DFT results

According to r2SCAN, ScCuAl$_4$ (space group Cmcm, No. 63) has an average QTAIM charge of Sc of 1.44 e, an average QTAIM charge of Cu of -3.25 e and an average QTAIM charge of Al of 0.45 e.

According to r2SCAN, ScIr$_5$Al$_4$ (space group P4/mmm, No. 123) has an imaginary dielectric function ε$_2$ (interband only) at 3 eV of 12 and an imaginary dielectric function ε$_2$ (interband only) at 5 eV of 10.